We ran r2SCAN+rVV10 on an inhibitor layer of trimethoxy(propyl)silane (bound by Si(nPr)(OMe)3 + H* → SiC5H13O2* + CH4O) on O-terminated TiN(111) with 1 ML O on the sites of the next N layer and H on 1/3 of the O atoms (lateral cell area 1.62 nm², 0.6 molecules per square nanometre) and found that its work function φ is 3.28 eV.
When the reaction CoO(OH)(g) + e⁻ → CoO⁺(g) + OH(g) + 2e⁻ is calculated with B2GP-PLYP-D3(BJ)//ωB97X-D3(BJ) (remark: not checked against measurements), the thermochemical threshold at 0 K is 12.65 eV.
When an O atom (bonded to C, and to Al of the surface; accepting an H bond from O) of intact adsorbed hexafluoroacetylacetone (enol) on clean (110)-oriented NiAl surface (surface coverage 1.08 nm⁻²) is calculated with r2SCAN ΔSCF on r2SCAN+rVV10 geometries (remark: not checked against measurements), the core-level O 1s binding-energy shift (relative to O bonded to C in gaseous Hhfac, after adding the adsorbate-free surface's work function) is -2.91 eV, the initial-state part of the O 1s shift (relative to O bonded to C in gaseous Hhfac, after adding the adsorbate-free surface's work function) is -0.44 eV and the final-state (screening) part of the O 1s shift (relative to O bonded to C in gaseous Hhfac, after adding the adsorbate-free surface's work function) is -2.47 eV.
When an O atom (neighbours Zn at 1.95 Å (which has 5 O), Zn at 2.02 Å (4 O), Zn at 2.05 Å (4 O), In at 2.09 Å (5 O)) in a-In–Ga–Zn–O with cation ratio In:Ga:Zn = 1:1:4 (defect-free, melt-quenched sample 3, broadened by 1 eV, energy scale aligned to the experimental peak of ZnO) is calculated with r2SCAN with half a core hole (remark: such values missed their lab check; a learned potential made the glass), the X-ray absorption onset E_onset at the O K edge (0.25 Mb criterion) is 531.81 eV, the intensity-weighted mean energy of the O K-edge absorption (528–548 eV) is 538.89 eV, the energy position of peak 1 of 3 in the O K-edge X-ray absorption near-edge structure is 535.2 eV, the O K-edge absorption peak energy (2nd of 3 peaks) is 538.9 eV and the E_peak (O K-edge absorption, peak 3 of 3) is 541.8 eV.
We ran r2SCAN on an In atom (bonded to 5 O and 1 H; to 6 O without the defect; 2.21 Å from the defect) at an O vacancy holding two H (charge 0; as two H on metals; the missing O was bonded to 2 In and 1 Ga; nearest metals Ga at 1.9 Å, In at 2.1 Å, In at 2.2 Å, Ga at 3.6 Å and In at 3.7 Å) in amorphous In-Ga oxide (In:Ga = 1:1) (remark: not checked against measurements; a learned potential made the glass; with the core hole its sign may differ) and found that its initial-state ΔBE(In 1s) vs. the In mean in the defect-free film is 0.12 eV and its In 1s binding energy shift in the initial-state approximation, relative to the same atom without the defect is 0.62 eV.
When an O atom (neighbours Ga at 1.85 Å (which has 4 O), Ga at 1.96 Å (4 O), Ga at 2.07 Å (5 O); 2.6 Å from the defect) at an O vacancy (charge +1; the missing O was bonded to 3 Ga; nearest metals Ga at 1.7 Å, Ga at 2.3 Å, Ga at 3.1 Å, Ga at 3.3 Å and Ga at 3.6 Å) in a-Ga2O3 is calculated with LAK on r2SCAN geometries (remark: not checked against measurements; a learned potential made the glass; this form is never the stable one in HSE06), the contact hyperfine parameter for O-17 is -60.6 MHz, the smallest-magnitude principal component of the oxygen-17 hyperfine interaction is -51.3 MHz, the principal value of A(¹⁷O) with the second-largest magnitude is -51.9 MHz and the ¹⁷O hyperfine tensor eigenvalue of greatest magnitude is -78.4 MHz.
We ran HSE06 on oxygen interstitial in an platinum(111)/amorphous HfO2/platinum(111) stack (distance to the outermost electrode plane 1.7 Å, interface 1, sheet density 9.9×10¹³ cm⁻²) (remark: one site in one model; the defect moves or rebonds away from this site; includes a wider rearrangement of the stack; run without spin; only its sign was checked against measurements) and found that its ΔSBH for electrons (positive = increase in effective work function) is -0.07 eV.
We ran LAK on r2SCAN geometries on an O atom (bonded to 1 In and 2 Zn; to 1 In and 3 Zn without the defect; 3.49 Å from the defect) at an O vacancy (charge 0; the missing O was bonded to 1 In and 4 Zn; nearest metals Zn at 1.7 Å, Zn at 1.7 Å, In at 2.3 Å, Zn at 2.3 Å and Zn at 2.4 Å) in amorphous indium-zinc oxide (1:5 In:Zn) (remark: such values missed their lab check; a learned potential made the glass; it may ionize in a larger cell; the sign means little, as η is near 1) and found that its C_Q(¹⁷O) is 3.53 MHz.
We ran PBEsol on r2SCAN geometries on aluminum on a ruthenium site at a coherent twin boundary (CTB) on (111) in Ru (Fm-3m) (remark: not checked against measurements; the reference site may not be converged) and found that its segregation energy at the site closest to the fault plane (negative = bound) is 0.079 eV and its E_seg at the most stable site near the fault, negative for binding is -0.072 eV.
We ran r2SCAN on diffusion of the Sc self-interstitial along the Σ5 (310)[001] symmetric tilt grain boundary in L12 Al3Sc (remark: not checked against measurements; the defect's lowest form includes an antisite, and might come apart; a path might leave an antisite behind) and found that its migration activation energy E_a,m parallel to [001] is 1.84 eV, its migration activation energy E_a,m parallel to [1-30] is 3.00 eV, its lowest-direction migration energy relative to bulk is 1.04 eV and its migration barrier in the easiest direction minus the bulk's, plus the segregation energy is -2.17 eV.
When atomic H adsorbed on Si(100)-(2×1), with one H on each dimer atom (coverage of 0.85 nm⁻²) is calculated with ωB97M-V//r2SCAN+rVV10 (remark: not checked against measurements; a bond of the surface opens), the E_ads (negative for stable adsorption) is -1.25 eV and the adsorption energy with respect to 1/2 H2(g) is 1.10 eV.
When wurtzite AlN with 33.3% Sc on the cation sublattice, the Sc atoms filling neighboring basal planes in turn (no external stress, supercell composition Al32Sc16N48, one polar domain) is calculated with r2SCAN, the piezoelectric tensor element e33 is 1.55 C m⁻², the piezoelectric tensor element e31 is -0.50 C m⁻², the piezoelectric tensor element e15 is -0.38 C m⁻² and the e31,eff of a substrate-clamped thin film is -1.20 C m⁻².